Calculated properties

tetragonal KInH4 (potassium indium hydride) [I4_1/a] by r2SCAN+rVV10 -> Raman efficiency of the most intense line between 1500 and 3000 cm⁻¹ 522.8 10⁻⁹ per cm and steradian